First-principles data

Task: estimate the harmonic transition-state theory on rev-vdW-DF2 result for the decomposition of surface-bound CH3NHCH2 to surface-bound CH3NHCH and hydrogen adatom on Ru(0001) (remark: this method missed its lab check on barriers).
Answer: log10(k1/s⁻¹), forward step, T = 200 °C 10.5, log10(k1/s⁻¹), forward step, T = 300 °C 10.9, log10(k1/s⁻¹), forward step, T = 400 °C 11.3 and log10 of the reverse rate constant in s⁻¹ at 300 °C, per site at unit coverages 8.0

Task: estimate the harmonic transition-state theory on r2SCAN+rVV10//rev-vdW-DF2 result for the decomposition of surface-bound OOH to surface-bound OH and oxygen adatom on W(110) (remark: the same calculation in rev-vdW-DF2 missed its lab check on barriers; the saddle is mainly another motion than the bond's breaking).
Answer: log10(k1/s⁻¹), forward step, T = 200 °C 12.2, log10(k1/s⁻¹), forward step, T = 300 °C 12.2, log10(k1/s⁻¹), forward step, T = 400 °C 12.2 and log10 of the reverse rate constant in s⁻¹ at 300 °C, per site at unit coverages -38.5